Calculated properties

Compound  Space group  System  Functional  Remark  Result
SiC (carborundum)  F-43m  Na interstitial at the Si-core Lomer dislocation, Burgers vector 1/2⟨110⟩, line along ⟨110⟩, glide plane (001), core structure: 5/7 ring, one defect per 12.3 Å of line  HSE06 on r²SCAN geometries  the same calculation in r2SCAN missed its lab check in Si; the crystal between the cell's cores is strongly sheared  Eb to the dislocation (Eb > 0 attractive), EF − E_VBM = 0.34 eV 4.98 eV; Eb to the dislocation (Eb > 0 attractive), EF − E_VBM = 2.18 eV 4.98 eV
GaP (gallium monophosphide)  F-43m  As on Ga's site at the P core of the perfect 60° dislocation, Burgers vector 1/2⟨110⟩, line along ⟨110⟩, glide plane (111), core structure: glide set, with a 5/7 ring and a single period, one defect per 15.4 Å of line  HSE06 on r²SCAN geometries  the same calculation in r2SCAN missed its lab check in Si  Eb to the dislocation (Eb > 0 attractive), EF − E_VBM = 0.68 eV 1.37 eV; Eb to the dislocation (Eb > 0 attractive), EF − E_VBM = 1.51 eV 1.29 eV
GaAs (gallium monoarsenide)  F-43m  B_Ga at the Ga core of the 90° Shockley partial dislocation, Burgers vector 1/6⟨112⟩, line along ⟨110⟩, glide plane (111), core structure: glide set, with the double-period reconstruction, one defect per 16.0 Å of line  HSE06 on r²SCAN geometries  the same calculation in r2SCAN missed its lab check in Si  Eb to the dislocation (Eb > 0 attractive), EF − E_VBM = 0.45 eV 0.52 eV; Eb to the dislocation (Eb > 0 attractive), EF − E_VBM = 1.19 eV 0.48 eV
AlSb  F-43m  O on Sb's site at the Sb core of the 30° Shockley partial, Burgers vector 1/6⟨112⟩, line along ⟨110⟩, glide plane (111), core structure: glide set, with its core atoms paired along the line, one defect per 17.5 Å of line  HSE06 on r²SCAN geometries  the same calculation in r2SCAN missed its lab check in Si; includes the potential of a charged line, which depends on the cell  binding energy to the dislocation in charge state -1 (positive = attractive) 1.94 eV
Si (elemental silicon)  Fd-3m  Ag on an interstitial site at the Shockley partial with a 90° angle between Burgers vector and dislocation line, Burgers vector 1/6⟨112⟩, line along ⟨110⟩, glide plane (111), core structure: glide set, with the single-period reconstruction, one defect per 15.4 Å of line  HSE06 on r²SCAN geometries  the same calculation in r2SCAN missed its lab check; the clean core has a lower form, which was corrected for  binding energy to the dislocation in charge state +1 (positive = attractive) 1.00 eV
GaN (gallium mononitride)  P63mc  yttrium on the gallium sublattice at a threading mixed dislocation with b = 1/3⟨11-23⟩, b = (1/3)⟨11-23⟩, u = [0001], gliding on (1-100), lowest-energy core of those found, linear defect density 1/(10.4 Å)  HSE06 on r²SCAN geometries  the same calculation in r2SCAN missed its lab check in Si; may not be converged with the cell's size  binding energy to the dislocation in charge state 0 (positive = attractive) 2.27 eV
Ge (germanium)  Fd-3m  undissociated screw dislocation with interstitial Cl at its core,, Burgers vector 1/2⟨110⟩, line along ⟨110⟩, core structure: glide set, reconstructed with a double period, one defect per 16.1 Å of line  r²SCAN  this method missed its lab check in Si; the clean core has a lower form, which was corrected for  Eb to the dislocation (Eb > 0 attractive), EF − E_VBM = 0.05 eV 2.50 eV; Eb to the dislocation (Eb > 0 attractive), EF − E_VBM = 0.15 eV 2.50 eV